Simulation summary

According to vdW-DF-cx, the (100) surface of MgHf2Ni2 in P4/mbm (14.4 Å film) has a density of states within about 0.2 eV of the Fermi level of 0.784 states/eV per atom.
According to PBEsol, neutral antisite Au on the Sc sublattice (Au<sub>Sc</sub>) in monoclinic BaScAuSe<sub>3</sub> in P2<sub>1</sub>/m (24 atoms per supercell, pure elements as reference) has a defect formation energy of 5.62 eV.
According to HSE06, monoclinic Al<sub>7</sub>PAs<sub>6</sub> in Cm has a calculated widest gap near the Fermi level of 2.084 eV and a calculated gap between filled and empty levels of 2.084 eV.
At the CHGNet 0.3.0 (machine-learned potential) level, a (001)-oriented rocksalt gallium monophosphide surface in Fm-3m (film thickness 7.6 Å) shows a surface energy of 0.16 J/m². In the lab, GaP (F-43m) shows a surface energy of 2 J/m² (single crystal, (111) face, indentation bend fracture).
At the MS-B86bl level, Nb3GeC in Cmcm shows an energy of formation of -0.63 eV per atom.
According to mTASK, a neutral H vacancy (V<sub>H</sub>) in hexagonal LiF<sub>2</sub>H in P6<sub>3</sub>/mmc (32 atoms per supercell) has a net spin moment of the cell of 1 μB and a largest spin moment on one atom of 0.470 μB.
At the HSE06 level, an isolated sheet of zirconium tritelluride (remark: doubtful) shows a work function of 5.01 eV.
At the r²SCAN+D3(BJ)-ATM level, a neutral P vacancy (V<sub>P</sub>) (next to 2 Al and 2 In) in monoclinic In<sub>2</sub>Al<sub>2</sub>N<sub>3</sub>P in Pm (32 atoms per supercell, pure elements as reference) shows a defect formation energy of 1.07 eV.
According to PBEsol+DMFT, cubic Fe<sub>3</sub>Ge in Pm-3m has a largest lasting moment of a d shell in the paramagnet of 1.506 μB and a largest instantaneous moment of a d shell of 2.178 μB.
At the HSE06 level, a film with its surfaces parallel to the (010) planes of Ti<sub>5</sub>TaCo<sub>6</sub> (approx. thickness: 12 Å, orientation: {110} (parent cubic basis), substitution: Pt for outermost Co) (remark: doubtful) shows a work function of 4.53 eV.
At the r2SCAN level, rhombohedral HgCdSTe in R3m shows a lattice constant a of 4.422 Å and a lattice constant c of 21.65 Å.
At the HSE06 level, monoclinic BaSrPt<sub>2</sub>Al<sub>3</sub> in Cm shows a calculated band gap of 0.00 eV.